[r2SCAN meta-GGA] InGaZnO4 in the amorphous phase, O atom (bonded to 1 Ga and 2 Zn; 3.30 Å from the defect) at interstitial H (charge -1; as H on metal; nearest metals Zn at 1.6 Å, In at 2.1 Å, Zn at 2.8 Å, In at 3.0 Å and Ga at 3.3 Å) (remark: such values missed their lab check; a learned potential made the glass; usually not the lowest form at this charge): nuclear quadrupole coupling constant C_Q of ¹⁷O = 3.18 MHz, electric-field-gradient (EFG) asymmetry η = 0.50
[LAK on r²SCAN geometries] amorphous Ga-Zn oxide (Ga:Zn = 5:1), O atom (bonded to 3 Ga at 1.81 to 2.18 Å), defect-free, quenched sample 2 (remark: such values missed their lab check; a learned potential made the glass): nuclear quadrupole coupling constant C_Q of ¹⁷O = -4.45 MHz
[HSE06 on r²SCAN geometries] amorphous 1:3:2 indium-gallium-zinc oxide, O atom (bonded to 3 Ga; 2.64 Å from the defect) at interstitial H (charge +1; as a hydroxyl; nearest metals Ga at 2.3 Å, Zn at 2.4 Å, Zn at 2.7 Å, Zn at 2.7 Å and Ga at 3.2 Å) (remark: such values missed their lab check; a learned potential made the glass): nuclear quadrupole coupling constant C_Q of ¹⁷O = 6.07 MHz
[LAK on r²SCAN geometries] amorphous 1:1:2 indium-gallium-zinc oxide, O atom (bonded to 1 Ga and 3 Zn; 3.28 Å from the defect) at interstitial H (charge -1; as H on metal; nearest metals Zn at 1.5 Å, In at 2.0 Å, In at 3.3 Å, Zn at 3.6 Å and In at 3.7 Å) (remark: such values missed their lab check; a learned potential made the glass; usually not the lowest form at this charge; includes a lasting rearrangement of the glass): nuclear quadrupole coupling constant C_Q of ¹⁷O = 1.70 MHz
[LAK on r²SCAN geometries] non-crystalline In-Ga oxide of metal composition In:Ga = 3:1, O atom (bonded to 3 In; 3.22 Å from the defect) at interstitial H (charge -1; as H on metal; nearest metals In at 1.9 Å, In at 2.0 Å, In at 3.2 Å, In at 3.4 Å and In at 3.5 Å) (remark: such values missed their lab check; a learned potential made the glass; usually not the lowest form at this charge): nuclear quadrupole coupling constant C_Q of ¹⁷O = 4.58 MHz
[LAK on r²SCAN geometries] non-crystalline In-Zn oxide of metal composition In:Zn = 5:1, O atom (bonded to 2 In and 2 Zn; 2.93 Å from the defect) at an O vacancy (charge +2; the missing O was bonded to 4 In; nearest metals In at 2.1 Å, In at 2.2 Å, In at 2.4 Å, In at 2.8 Å and In at 3.6 Å) (remark: such values missed their lab check; a learned potential made the glass): nuclear quadrupole coupling constant C_Q of ¹⁷O = -2.71 MHz
[r2SCAN meta-GGA] amorphous 2:1:2 indium-gallium-zinc oxide, O atom (bonded to 2 In, 1 Ga and 1 Zn at 1.87 to 2.37 Å), defect-free, melt-quenched sample 4 (remark: such values missed their lab check; a learned potential made the glass): nuclear quadrupole coupling constant C_Q of ¹⁷O = -2.60 MHz, electric-field-gradient (EFG) asymmetry η = 0.45
[HSE06 on r²SCAN geometries] amorphous 1:1:4 indium-gallium-zinc oxide, O atom (bonded to 1 Ga and 2 Zn at 1.79 to 1.95 Å), defect-free, melt-quenched sample 4 (remark: such values missed their lab check; a learned potential made the glass; the sign means little, as η is near 1): nuclear quadrupole coupling constant C_Q of ¹⁷O = 3.96 MHz
[r2SCAN meta-GGA] amorphous In-Ga-Zn oxide (In:Ga:Zn = 4:1:1), O atom (bonded to 3 In and 1 Ga; 3.23 Å from the defect) at an O vacancy holding one H (charge +1; as H on metal; the missing O was bonded to 3 In and 1 Zn; nearest metals In at 2.0 Å, In at 2.2 Å, Zn at 2.3 Å, In at 2.4 Å and Zn at 3.2 Å) (remark: such values missed their lab check; a learned potential made the glass): nuclear quadrupole coupling constant C_Q of ¹⁷O = 2.07 MHz, electric-field-gradient (EFG) asymmetry η = 0.45
[HSE06 on r²SCAN geometries] non-crystalline In-Ga oxide of metal composition In:Ga = 1:1, O atom (bonded to 2 In and 1 Ga; 3.80 Å from the defect) at an O vacancy (charge +2; the missing O was bonded to 3 In and 1 Ga; nearest metals In at 2.2 Å, Ga at 2.3 Å, In at 2.5 Å, In at 2.6 Å and Ga at 3.8 Å) (remark: such values missed their lab check; a learned potential made the glass; the sign means little, as η is near 1): nuclear quadrupole coupling constant C_Q of ¹⁷O = 6.32 MHz
[LAK on r²SCAN geometries] non-crystalline In-Zn oxide of metal composition In:Zn = 1:1, O atom (bonded to 3 In and 1 Zn; 3.43 Å from the defect) at interstitial H (charge +1; as a hydroxyl; nearest metals Zn at 2.5 Å, Zn at 2.6 Å, Zn at 2.6 Å, Zn at 2.7 Å and Zn at 2.7 Å) (remark: such values missed their lab check; a learned potential made the glass; the structure isn't a minimum in HSE06; includes a lasting rearrangement of the glass): nuclear quadrupole coupling constant C_Q of ¹⁷O = -1.73 MHz
[r²SCAN with semicore states] amorphous In-Ga-Zn oxide (In:Ga:Zn = 3:1:2), O atom (bonded to 2 In and 1 Ga at 1.88 to 2.17 Å), defect-free, quenched sample 1 (remark: such values missed their lab check; a learned potential made the glass): nuclear quadrupole coupling constant C_Q of ¹⁷O = 4.86 MHz